{"compound": "OH-terminated amorphous HfO2 (6.7 OH nm⁻²)", "system": "surface Hf atom (bonded to 6 O, and to O of the adsorbate; 3.2 Å below the adsorbate-free surface's top heavy atom) beside intact adsorbed SiMe3(OEt), coverage 0.84 per nm²", "method": "r2SCAN on r2SCAN+rVV10 geometries", "remark": "one small patch, and a learned potential made the glass", "Bader charge of Hf (ground state) [e]": 2.64, "Bader charge of Hf (with the core hole, counting its charge) [e]": 2.79}